Simulation summary

With HSE06//r2SCAN+rVV10, we obtain for the reaction OH(surface) + 1/2 Br2(g) → Br(surface) + 1/2 O2(g) + 1/2 H2(g) on hydroxylated monoclinic HfO₂(1̄11) surface bearing 2.3 terminal OH/nm² and 2.3 bridging OH/nm², after 3.1 OH/nm² were substituted by Br (1.31 nm² surface cell) (remark: not checked against measurements) an average ΔE of reaction over the coverage range from zero to the present coverage of 1.65 eV. With HSE06//r2SCAN+rVV10, we obtain for the reaction HCl(g) → HCl(surface, split or whole) on Si(100)-(2×1), with one H on each dimer atom, after adsorbing 5.1 HCl per nm² (1.18 nm² cell) (remark: r2SCAN+rVV10 missed its lab check on metals; a rebuilt layer, which a real surface needn't reach) an average ΔE of reaction over the coverage range from zero to the present coverage of -0.72 eV and a coverage-averaged reaction energy, 3.4 nm⁻² → this coverage of -0.74 eV.